[WCl(OH)4(H2O)]⁻ anion in water, octahedral, spin multiplicity 3 / B3LYP-D4/C-PCM with no outer waters / bond length r(O-H) at the H bearing the most positive charge: 0.972 Å / ZPVE: 202.8 kJ mol⁻¹ / coordination number of tungsten: 6
a-In–Ga–Zn–O with cation ratio In:Ga:Zn = 2:1:3, O atom (neighbours Zn at 1.89 Å (which has 4 O), Zn at 1.92 Å (4 O), In at 2.15 Å (5 O); 3.09 Å from the defect) at an O vacancy holding one H (charge -1; as H on metal; the missing O was bonded to 2 In and 2 Zn; nearest metals In at 2.2 Å, In at 2.3 Å, Zn at 2.4 Å, Ga at 2.9 Å and Zn at 3.0 Å) / HSE06 ΔSCF on r²SCAN geometries (remark: not checked against measurements; a learned potential made the glass; it may ionize in a larger cell; metals trap two of the electrons, and in HSE06 such forms are almost never as stable as charge +1; without the cell's charged background, about 0.2 eV higher per unit of positive charge) / O 1s XPS binding energy shift vs. the mean over O atoms in the defect-free film: -0.51 eV
interstitial H in amorphous Ga-Sn-Zn oxide (Ga:Sn:Zn = 1:2:4) / r²SCAN (remark: a learned potential made the glass; not checked against measurements; leaves out levels buried in the valence band) / standard deviation over sites of the occupied Kohn-Sham defect level, charge -1, hydroxyl beside two trapped electrons: 0.19 eV
acetic acid adsorbed on bare monoclinic ZrO2(001), adsorbed without dissociation, 0.93/nm² / r²SCAN+rVV10 (remark: the surface is metastable, as it has a lower form; a bond of the surface opens) / q_ads (Bader, net): -0.11 e / E_vac(after adsorption) − E_vac(before adsorption): -0.24 eV
the reactant complex of the gas-phase protolysis MoO(CH3O)2Cl2 + CH3OH → MoO(CH3O)3Cl + HCl, singlet / ωB97M-V//ωB97X-D3(BJ) (remark: not checked against measurements) / ΔH(298 K) relative to separated reactants: -50.1 kJ mol⁻¹
2H-MoS2 in P63/mmc, O on S's site next to Ta on Mo's site, 2H polytype, at the measured lattice, charge -1, atom: Mo with 1 O at 2.08 Å and 5 S at 2.39 to 2.42 Å, 2.1 Å from the defect / r²SCAN ΔSCF (remark: such values missed their lab check, which had only other elements) / ΔE_B(Mo 3d) relative to the perfect crystal: -0.28 eV / initial-state contribution to the Mo 3d core-level shift relative to the perfect crystal: -0.27 eV / final-state term of the Mo 3d CLS (referenced to the defect-free bulk): -0.01 eV
interstitial O in the coincidence interface of θ-CuAl2(001), terminated by Al, with WC-type TaN(0001), terminated by N, solute coverage 1 atom per 1.08 nm², 3:15 coincidence cell, 15° rotation, TaN strained 0.1% and -3.7% / r²SCAN (remark: not checked against measurements; an idealized interface, with no sites tried inside the TaN) / interstitial segregation energy from bulk CuAl2 at the lowest-energy segregation site (negative if exothermic): -0.85 eV
sinoite (Si2N2O), Bi-on-Si substitution (BiSi), spin magnetic moments of 1 and 0 μB in charge states -2 and -3, respectively, metastable in charge state -2 / r²SCAN (remark: it has rearranged away from the named sites; one charge is never the lowest (negative U); the same atoms are lower as another defect; such values missed their lab check) / Franck–Condon shift d_FC in charge state -2, from the geometry of charge state -3: 1.04 eV / Franck–Condon shift d_FC in charge state -3, from the geometry of charge state -2: 1.86 eV